DFT results

With r2SCAN+rVV10, we obtain for the (110) surface of Ti₃Fe₂Pd [P4/mmm] (8.1 Å film) a density of states within about 0.2 eV of the Fermi level of 0.753 states/eV per atom.
Calculations on neutral Vac_{Ni} (next to 8 Ni and 4 Sb) in HfNi₆Sb [P4/mmm] (32-atom cell) with GGA-PBEsol yield a density of states within about 0.4 eV of the Fermi level of 0.560 states/eV per atom.